Computed values

Crystal & Space group & System & Functional & Remark & b(⁹¹Zr) (axial hf coupling, A∥ = a + 2b) [MHz] \\
\hline
monoclinic ZrO2 & - & Pd atom occupying a Zr lattice site (PdZr), charge +1, spin 1/2, about C1 symmetry, nucleus: Zr with 7 O at 2.04 to 2.30 Å, 4.78 Å from the atom with the most spin & PBEsol on HSE06 geometries & hardly checked against measurements for such a metal; a lower, rearranged state exists; the isotropic part lacks core polarization & -0.66 \\
HfZrO4 & Pc, No. 7 & Y-H pair (Y_Hf–H_i), polar orthorhombic phase, Hf and Zr in alternate (001) planes, charge +1, spin 1/2, about C1 symmetry, nucleus: Zr with 7 O at 2.09 to 2.27 Å, 2.11 Å from the atom with the most spin & HSE06 & the isotropic part lacks core polarization & 0.38 \\